ZnPd6Zr (P4/mmm)
functional: r²SCAN
magnetic moment per atom: 0.00 μB per atom

HgMg3Te4 (P-43m)
functional: HSEsol
calculated minimum direct band gap: 1.97 eV
bandgap calculated with spin–orbit coupling (SOC): 1.68 eV
density: 4.89 g/cm3
decomposition energy (negative if stable): 8 meV/atom

VMg4O5 (C2/m), temperature: 300
functional: Boltzmann equation in r2SCAN
r2SCAN average phonon linewidth-to-frequency ratio at room temperature: 0.7 %
r2SCAN BTE coherent share of κ_lat at room temperature: 1.90 %

GaLiGeO4 (Imma)
functional: HSE06
magnetic moment per atom: 0.00 μB per atom

rutile germanium dioxide (P4_2/mnm)
functional: r²SCAN
density: 6.19 g/cm3
decomposition energy (negative if stable): -471 meV/atom
cohesive energy per atom: 4.97 eV/atom
measured: density 6.239 g/cm³ (tetragonal, 298 K), cohesive energy 4.9919 eV per atom (tetragonal, 0 K)

InTi2C (P6_3/mmc)
functional: phonons alone in r2SCAN, at 300 K
electron mean free path λ at room temperature (r2SCAN, with any SOC correction): 18.3 nm
phonon-limited electrical resistivity at room temperature (r2SCAN, including any spin-orbit correction): 11.87 μΩ-cm

BeCdSe2 (I-42d)
functional: r²SCAN
E_form: -0.82 eV/atom

TiTe3 (P21/m)
functional: r2SCAN+rVV10
E_form: -0.58 eV/atom

D023 Pd3Mn (112) surface (I4/mmm)
functional: r²SCAN
surface energy σ: 1.68 J/m^2

Al6Cu6Th (Immm)
functional: r²SCAN
G: 83 GPa
Young's modulus E: 204 GPa

monoclinic Cu2SiS3 (Cc)
functional: PBEsol, with the gap widened to HSE06's
electronic dielectric constant with a scissor shift to the HSE06 band gap: 7.3
static relative permittivity εr with the bandgap opened to match HSE06: 9.1

Zn2PBr (I-42d)
functional: HSE06
calculated minimum direct band gap: 2.79 eV
density: 4.18 g/cm3
decomposition energy (negative if stable): 4 meV/atom

HfSnS3 (Pnma)
functional: phonons at Γ and the response to a field (r2SCAN+rVV10)
static dielectric constant εs (AMSET input): 20.6
effective polar phonon frequency in energy units: 26 meV

Mo2WO6 (21-1) surface (P2_1/c)
functional: r²SCAN
surface energy σ: 1.90 J/m^2

chalcopyrite SnBeP2, temperature: 300, bands: hse06, carriers: holes, doping: 19
functional: strained cells' levels (r2SCAN, without spin-orbit coupling)
hole deformation potential: 2.3 eV

Sr6CaZrB6O18 (R-3)
functional: HSE06
calculated minimum direct band gap: 6.06 eV
density: 4.01 g/cm3
decomposition energy (negative if stable): 2 meV/atom

Ba3SnO5 (I4/mcm)
functional: r²SCAN
density: 6.10 g/cm3
decomposition energy (negative if stable): 111 meV/atom
cohesive energy per atom: 5.15 eV/atom

Bi2Fe2Ga2O9 (Pbam)
functional: r2SCAN+U
density: 6.70 g/cm3
decomposition energy (negative if stable): 8 meV/atom

AlMgAgTe3 (Cm)
functional: r2SCAN+rVV10
LTC in the direction of easiest heat flow at room temperature from the phonon Boltzmann equation at the r2SCAN level: 2.80 W/(m K)

GaNiCe (P-62m)
functional: r2SCAN, harmonic
1D u_rms(Ni) at 298 K (r2SCAN): 0.097 Å

melilite-type BeCa2Si2O7
functional: at 0 K, r2SCAN
maximum rij^S: 0.06 pm/V
largest clamped electro-optic figure of merit n³r/ε with ε along the field: 0.03 pm/V
maximum clamped electro-optic figure of merit n³r: 0.267 pm/V

Tl2Se3 (thallium(III) selenide) (Cc)
functional: r²SCAN
atomic volume: 29.8 A^3/atom

polydymite (trinickel tetrasulfide)
functional: r²SCAN
G: 51 GPa
Young's modulus E: 132 GPa

Ca3Ga2Ge4O14 (calcium gallogermanate) (C2)
functional: r²SCAN
LTC in the direction of easiest heat flow at room temperature from the phonon Boltzmann equation at the r2SCAN level: 1.59 W/(m K)